Calculated properties

Calculations on wolframite-type GaTaO4 with SevenNet-0 (machine-learned potential) yield a polycrystalline shear modulus in the Voigt-Reuss-Hill approximation of 76.33 GPa, a VRH Young's modulus of 201.3 GPa and a Poisson's ratio from the Hill-averaged bulk and shear moduli of 0.319.
With DFT-PBEsol, we obtain for the (10-10) surface of BaMgAu2Zn2 in P-3m1 (t_film = 15.6 Å) a DOS near EF (about ±0.2 eV) of 0.463 states/eV per atom.
Calculations on TiMoN in I41md with WC yield a DOS near EF (about ±0.2 eV) of 0.772 states/eV per atom.
Calculations on the (1 0 0) surface of La2AlSi in P21/m (t_film = 11.7 Å) with OFR2 (remark: doubtful: it includes the strain energy of another functional's geometry) yield a γ_surf of 1.13 J/m2.
Calculations on the (100) surface of BaGa3Al in I4mm (11.4 Å film) with DFT-HSE06 yield a work function of 3.49 eV.
Calculations on a neutral Sn antisite on the Si site (SnSi) (site 5 of 7) in SnGe4Si7 in P3m1 (36-atom supercell, referenced to the pure elements) with DFT-PBEsol yield an energy of formation of 0.21 eV.
Calculations on a neutral Al interstitial (Al(i)) in Sr2Pt2GaAl in C2/c (24-atom supercell, referenced to the pure elements) with DFT-HSE06 (remark: doubtful: it includes the strain energy of another functional's geometry) yield an energy of formation of 1.84 eV.
With r2SCAN+D3(BJ), we obtain for NbMo3S4Se4 in Pmm2 an a-axis lattice constant of 3.280 Å, a lattice parameter b of 12.55 Å and a lattice parameter c of 5.676 Å.
Calculations on Ti3SnC in P4/mbm with DFT-r2SCAN yield an a-axis lattice constant of 5.936 Å, a lattice parameter c of 4.298 Å, a theoretical density of 6.017 g/cm3, a mean distance to the closest neighbouring atom of 2.268 Å and a minimum interatomic distance of 2.109 Å.
With DFT-r2SCAN, we obtain for a La-on-Ba substitution (LaBa) in Ba2TiSnO6 in Amm2 (on 1 of 6 sublattice sites) an a-axis lattice constant of 8.074 Å, a lattice parameter b of 5.755 Å, a lattice parameter c of 5.761 Å, an average bond length at the dopant site (12 nearest neighbors) of 2.800 Å and a volume change per atom of -1.744 %.
Calculations on La2Fe2In in P4/mbm with DFT-r2SCAN yield an a-axis lattice constant of 7.438 Å and a lattice parameter c of 4.349 Å.
Calculations on KMg3CdP3 in Pmm2 with DFT-HSE06 yield a mean atomic volume of 24.1 Å3/atom.
With HSEsol, we obtain for a freestanding sheet of ordered HfS1.5Se0.5 in P-3m1 (2-layer) a calculated band-gap energy of 1.52 eV.
With DFT-PBEsol, we obtain for a neutral vacant Cs site (VCs) in CsBe2I5 in C2 (32-site supercell) an average nearest-neighbor outward relaxation at the defect site of 0.048 Å and a maximum host-atom displacement of 0.161 Å.
Calculations on a Te-on-As substitution (TeAs) (site 2 of 5) in In2Ga2BAs5 in Cm (on 1 of 15 sublattice sites) with r2SCAN+D3(BJ)+SOC (remark: doubtful: it includes the strain energy of another functional's geometry) yield an energy of substitution of 1.06 eV.
Calculations on the (1 0 0) surface of HfMoN2 in Pnma (t_film = 5.4 Å) with DFT-PBEsol yield a γ_surf of 2.98 J/m2.
With DFT-r2SCAN, we obtain for the (1 0 0) surface of Zn2ZrGe2 in Cmcm (t_film = 7.6 Å) a DOS near EF (about ±0.2 eV) of 0.409 states/eV per atom.
Calculations on the (0 0 1) surface of VNbO4 in I41/a (t_film = 12.6 Å) with BEEF-vdW (remark: doubtful: it includes the strain energy of another functional's geometry) yield a γ_surf of 0.05 J/m2.
With TASK, we obtain for antifluorite K2Po an electron effective mass m* of 0.36 m_0.
Calculations on Y4Co2Pd in C2/m with DFT (LDA) yield a DOS near EF (about ±0.4 eV) of 0.661 states/eV per atom.
Calculations on a neutral Zr-on-Ca antisite in CaY2ZrP4 in P2/m (32-atom cell) with DFT (LDA) yield a DOS near EF (about ±0.4 eV) of 0.195 states/eV per atom.
With DFT-r2SCAN, we obtain for the (1 1 1) surface of cubic YSn3 (t_film = 10.7 Å) a γ_surf of 0.45 J/m2.
Calculations on Ir4CuAl5 in P4/mmm with PET-MAD-S 1.6 (machine-learned potential) yield a lowest ω_opt(Γ) (< 0 if imaginary) of 61.74 cm^-1.
With DFT-HSE06, we obtain for the (0 0 1) surface of Sr2OPo in P4/nmm (t_film = 9.5 Å) an E_vac − E_VBM of 4.73 eV.